First-principles data

Q: What does SOGGA give for the point defect C_{N} in Ti4N in Cmmm (site fraction 1/6)?
A: The density of states N(E) averaged over approximately EF ± 0.4 eV is 0.954 states/eV per atom.

Task: estimate the r2SCAN meta-GGA result for Ca4Ga8SnGe3 in I4/mmm.
Answer: cell volume per atom 20.6 A^3/atom

Q: What does r2SCAN meta-GGA give for NbMo3 in Fm-3m?
A: The unit-cell parameter a is 6.368 angstrom.

Q: What does HSE06 hybrid DFT give for the point defect Va_{Mo}^0 (site 2 of 4) in Mo7Ag in C2/m (Ag-rich environment, 32 atoms per supercell) (remark: doubtful: it includes the strain energy of another functional's geometry)?
A: The defect formation energy is 3.02 eV.

Q: What does HSE06 hybrid DFT give for the point defect Ni_{Mg}^0 in MgNi3B in Pm-3m (supercell size: 35 atoms, reference: pure elements) (remark: doubtful: it includes the strain energy of another functional's geometry)?
A: The defect formation energy is 2.31 eV.

Q: What does optPBE-vdW give for the (010) face of Ba4SbI5 in C2/m (10.1 Å thin film)?
A: The calculated electronic band gap is 1.20 eV.

Q: What does r2SCAN meta-GGA give for a vanadium dopant on a strontium site in SrWO4 in C2/c (site fraction 1/4)?
A: The net spin magnetisation per cell is 3 Bohr magnetons and the largest local magnetic moment (spin contribution) is 2.369 Bohr magnetons.

Task: estimate the HSE06 hybrid DFT result for the point defect C_{O} in γ-Mg2SiO4 (site fraction 1/32).
Answer: unit-cell parameter a 8.093 angstrom, mean distance between the dopant and the closest atom 1.815 angstrom and volumetric strain based on volume per atom 1.220 %

Q: What does PET-MAD-S 1.6 (machine-learned potential) give for Mg2CdHgSeTe3 in Pm?
A: The formation energy per atom is -0.79 eV/atom.

Q: What does HSE06 hybrid DFT give for the (001) face of Mg5In2Sn2 in C2/m (18.5 Å thin film)?
A: The density of states N(E) averaged over approximately EF ± 0.2 eV is 0.317 states/eV per atom.

Q: What does BEEF-vdW give for Sn2ReWS6Se2 in Cm?
A: The formation energy per atom is -0.24 eV/atom.

Task: estimate the HSE06 hybrid DFT result for the point defect Va_{Cl}^0 in a sheet of Ag2HfCl6 (supercell size: 36 atoms, reference: pure elements) (remark: doubtful: it includes the strain energy of another functional's geometry).
Answer: defect formation energy 3.50 eV

Q: What does GGA-PBEsol give for the (100) face of SrRh2Ga2 in I4/mmm (6.5 Å thin film)?
A: The surface formation energy is 1.46 J/m^2.

Task: estimate the r2SCAN meta-GGA result for LiBiSe in P21/m.
Answer: cell volume per atom 27.4 A^3/atom

Task: estimate the HSE06 hybrid DFT result for the (110) face of Sc5AuCu4 in P4/mmm (9.2 Å thin film).
Answer: calculated electronic band gap 0.00 eV

Task: estimate the GGA-PBEsol result for the (10-10) face of Ti2FeAl3 in P63/mmc (4.4 Å thin film).
Answer: density of states N(E) averaged over approximately EF ± 0.2 eV 0.900 states/eV per atom, spin polarization near EF 4.82 % and largest local magnetic moment (spin contribution) 0.474 Bohr magnetons